First-principles data

We ran PET-OMat-S (machine-learned potential) on Cu2CdSnS2Te2 (Fmm2) (at 1 GPa) and found that its softest optical mode frequency at q = 0 (negative if unstable) is 42.55 cm^-1. We ran PET-OMAD-S (machine-learned potential) on MoRh (P-6m2) (remark: without LO-TO splitting) and found that its ω_max(Γ) is 176 cm^-1. When GaAl₆P₂As₅ (R3m) is calculated with LC-ωPBE (remark: doubtful: the k-mesh, or the interpolation on it, may be too coarse), the theoretical direct gap Eg,dir is 10.92 eV. When BaRaPd₂O₆ (P3m1) is calculated with LDA, the average ε∞ is 5.646, the orientationally averaged refractive index in the long-wavelength limit is 2.376 and the birefringence n∥ − n⊥ relative to the optic axis is 0.646. We ran r2SCAN+rVV10 on Ca₃YLu₂Ni₆ (Cmmm) and found that its theoretical VBM–CBM gap is 0.0 eV. When Y₃LiNiCuAl₃ (P-6) is calculated with optB86b-vdW, the density of electronic states g(E) within roughly 0.2 eV on either side of the Fermi level is 0.877 states/eV per atom. When ScAs₃Te₆ (R3m) is calculated with PET-OMAD-S+D3(BJ) (machine-learned potential), the formation energy is -0.3 eV per atom. When SrCuSeF (P4/nmm) is calculated with r²SCAN, the elastic stiffness c33 is 87.08 GPa, the elastic stiffness c44 is 11.17 GPa, the ν_VRH is 0.363, the longitudinal acoustic velocity (polycrystalline average) is 4.102 km s⁻¹, the shear sound speed (polycrystalline) is 1.903 km s⁻¹ and the θD from elastic constants is 242.6 K. When AuInSn (P42/mmc) is calculated with PET-MAD-S 1.6 (machine-learned potential), the formation energy is -0.2 eV per atom. When ordered Hf₀.₇₅Zr₀.₂₅ (Cmmm) is calculated with HSE06, the density of electronic states g(E) within roughly 0.2 eV on either side of the Fermi level is 1.097 states/eV per atom and the mean Fermi speed is 4.809 10⁵ m/s. When Na₂MnSnSTe₃ (Cm) is calculated with PBEsol, the softest optical mode frequency at q = 0 (negative if unstable) is 45.64 cm^-1. When Au2CdGeSe2Te2 (C2) is calculated with PBEsol, the theoretical density is 7.602 g/cm³, the average nearest-neighbour interatomic distance is 2.533 Å, the a-axis length is 12.89 Å, the unit-cell edge length b is 6.071 Å, the lattice constant c is 6.196 Å and the lattice angle β of the conventional cell is 116.6 °.